Computed values

PbCa₂Br₆, S atom occupying a Br lattice site (next to 1 Ca and 2 Pb) in a sheet, 1 in 18 by HSEsol → CBM depth below vacuum 6.53 eV
Ag4Zn in C2/m, (001) surface, 9.0 Å film by r²SCAN → electron work function 4.05 eV
orthorhombic Rh₆MnCr₅ in Cmmm, orthorhombic by GGA-PBEsol (remark: not the ground state; doubtful) → electronic density of states near the Fermi level (within about 0.4 eV) 1.050 states/eV per atom, spin polarization near E_F 17.20 %, G_Hill 141.1 GPa, aggregate Young's modulus Y (VRH) 344.9 GPa, largest atomic spin magnetic moment 2.563 μB, ν_VRH 0.223
trigonal Zn₇CdS₆Te₂ in P3m1, trigonal by HSE (remark: doubtful: it includes the strain energy of another functional's geometry) → formation energy -0.78 eV atom⁻¹
CaLaNi4Ge2 in P-6m2, (11-20) surface, 4.1 Å film by HSEsol → theoretical band gap 0.00 eV
rhombohedral MoLa₆O₁₂ in R3̄, rhombohedral by r2SCAN+D3(BJ)-ATM → theoretical largest gap near E_F 2.770 eV, theoretical E_gap (HOMO-LUMO) 2.770 eV
Sr2MnO3Cl in P4/nmm, (100) surface, 3.9 Å film by HISS (remark: doubtful: this k-mesh is coarse for a metal) → ionization potential (IP) 5.89 eV
tetragonal InCo₂U₂(1 0 0) surface in P4/mbm, tetragonal, 11.0 Å film by GGA-PBEsol → electronic density of states near the Fermi level (within about 0.2 eV) 1.900 states/eV per atom, spin polarization near E_F 26.81 %, largest atomic spin magnetic moment 1.675 μB